Within r2SCAN, SScSe (space group C2/m, monoclinic) is found to have a per-atom electron population of the occupied Sc(3d) states of 1.6, a per-atom electron population of the occupied Se(4p) states of 4.4, an occupied Se 4p band centre relative to the VBM of -2.81 eV, a per-atom electron population of the occupied S(3p) states of 4.8 and an occupied S 3p band centre relative to the VBM of -3.25 eV.

Within r2SCAN, Cu₂NbS₄Tl (space group Ama2, orthorhombic) is found to have a per-atom electron population of the occupied S(3p) states of 4.6 and an occupied S 3p band centre relative to the VBM of -3.11 eV.

Ca₃CoIn₃Sn₂ (space group P6̄2m, hexagonal) was studied in r2SCAN, where its per-atom electron population of the occupied Sn(5s) states equals 1.6, its tin 5s band centre (filled states only, Fermi level at zero) equals -7.34 eV, its per-atom electron population of the occupied Sn(5p) states equals 3.5 and its tin 5p band centre (filled states only, Fermi level at zero) equals -2.06 eV.

AtBi₆O₁₂ (space group R3̄, rhombohedral) was studied in r2SCAN+rVV10, where its per-atom electron population of the occupied O(2p) states equals 5.0 and its occupied O 2p band centre relative to the VBM equals -2.76 eV.